DFT results

At the DFT (r2SCAN) level, Ba12Mg3Ir2 (Immm) shows a magnetic moment of 0.19 μB/atom.

According to r²SCAN+rVV10, LiMn4AsTe3 (Pmmn) has a magnetic moment of 0.00 μB/atom.

According to DFT (r2SCAN), NiMn2(BO3)2 (P21212) has a magnetic moment of 0.00 μB/atom.

At the DFT (r2SCAN) level, Cs2PbSn (C2/c) shows a magnetic moment of 0.00 μB/atom.

At the DFT (r2SCAN) level, Y3Ni3BiSb2 (Imm2) shows a magnetic moment of 0.00 μB/atom.

According to DFT (PBE), Hf5Os4Pd (P4/mmm) has a magnetic moment of 0.00 μB/atom.

At the DFT (r2SCAN) level, LaPtBe (P63/mmc) shows a magnetic moment of 0.00 μB/atom.

According to DFT (PBE), ordered SmOBr0.25Cl0.75 (P4mm) (remark: 4f moments left out) has a magnetic moment of 0.00 μB/atom.

At the DFT (r2SCAN) level, Cu2ZnSnSe2S2 (Fmm2) shows a magnetic moment of 0.00 μB/atom.

According to DFT (r2SCAN), Sr3Au2Zn2As4 (P-3m1) has a magnetic moment of 0.00 μB/atom.

At the DFT (r2SCAN) level, Na7CuF9 (P1) (remark: the magnetic order is undecided) shows a magnetic moment of 0.06 μB/atom.

According to DFT (r2SCAN), Mn2PtGa (P4/mmm) has a magnetic moment of 0.00 μB/atom.

According to DFT (r2SCAN), LiLa2NiO6 (R-3) has a magnetic moment of 0.10 μB/atom.

According to r²SCAN+U, Cs2Ba2V3F12 (P-3) has a magnetic moment of 0.00 μB/atom.

At the DFT (PBE) level, ErAl3(BO3)4 (R32) (remark: 4f moments left out) shows a magnetic moment of 0.00 μB/atom.

According to r²SCAN+rVV10, MnRuAs (P-62m) has a magnetic moment of 1.37 μB/atom. In experiments on it, the saturation moment per atom is 1.3 μB (Fe2P type).